Ni9AlGe2 in P4/mmm by r2SCAN -> μ_0M_s 0.13 T, spin polarisation P(EF) -74 %